We ran GFN1-xTB (tight binding) on SnPb₆Se₇ (I4/mmm) and found that its volume is 25.4 Å³/atom. We ran MACE-MPA-0 (machine-learned potential) on YP₂ (P6/mmm) and found that its energy of formation is -0.72 eV/atom. We ran PBEsol on HfC (P6₃/mmc) and found that its volume is 14.5 Å³/atom. When a two-dimensional crystal of MoWO₆ (both in-plane lattice constants changed by +1%) is calculated with PBEsol (remark: doubtful), the ionization energy is 8.87 eV. When SbBN₂ (C2/m) ((100) plane strained biaxially by +2.4%, remaining dimensions unchanged) is calculated with LDA, the calculated smallest direct gap is 0.797 eV. When CoCdF₄ (Cmmm) is calculated with vdW-DF-cx, the net moment is 0.50 μB/atom. We ran MS2 on ScAlZrO5 (Amm2) (at 6 GPa) and found that its mean electron mass is 2.22 m_e. We ran PBEsol on Sr2HfTiO6 (Pmm2) (+4.5% shear strain between [010] and [100]) and found that its mean electron mass is 1.49 m_e. We ran PBEsol on Al₄Ga₃YN₈ (Cm) and found that its calculated smallest direct gap is 2.638 eV. When LaYS3 (P3m1) is calculated with PBE, the bulk modulus is 61 GPa. We ran vdW-DF2 on TiPBr (P6̄m2) (remark: without LO-TO splitting) and found that its top optical phonon is 396 cm-1. When Bi₆TeSe₅ (P3m1) (+1% equibiaxial strain in (0001)) is calculated with PBE+D3(BJ), the energy relative to the unstrained cell is 1.353 meV/atom and the mean in-plane stress, positive in tension is 0.735 GPa.